Calculated properties

* gaseous CoCp(C2H4)2, name: (cyclopentadienyl)bis(ethylene)cobalt: binary-encounter-Bethe (BEB) theory on Hartree-Fock orbitals with an ωB97M-V threshold (remark: not checked against measurements; Hartree-Fock's electronic state may differ from DFT's) total electron-impact ionization cross section at 8 eV 0.253 Å², total electron-impact ionization cross section at 10 eV 0.813 Å², total electron-impact ionization cross section at 12 eV 1.84 Å², total electron-impact ionization cross section at 15 eV 3.82 Å², total electron-impact ionization cross section at 20 eV 8.29 Å², total electron-impact ionization cross section at 30 eV 15.5 Å²
* zero-bias junction of w-Al0.75Sc0.25N(0001) with Ta-terminated TaN(111) on both sides, 8 cation layers thick, ordered alloy with minority cations in zigzag chains, rock-salt TaN strained to match the film, abrupt interfaces, single domain: PBEsol on r2SCAN+rVV10 geometries (remark: the same calculation in HSE06 missed its lab check; an electrode reconstructed) electron barrier (interface that the polarization points away from) 1.22 eV, electron barrier (interface that the polarization points toward) 1.42 eV, hole barrier (interface that the polarization points away from) 2.36 eV, hole barrier (interface that the polarization points toward) 2.16 eV
* Si dangling bond (backed by three N) near the interface of SiO2 on Si3N4 (model 2), 2.3 Å into the a-Si3N4 from interface 1: HISS (remark: one site in one model; the same calculation in HSE06 missed its lab check) transition level above valence band of amorphous Si3N4 (+1/0) 1.82 eV, transition level above valence band of amorphous Si3N4 (0/-1) 3.33 eV
* reaction H2CN(g) → HCN(g) + H(g), parent molecule: methaniminyl radical: B2GP-PLYP-D3(BJ)//ωB97X-D3(BJ) (remark: not checked against measurements) bond dissociation energy at 0 K 1.01 eV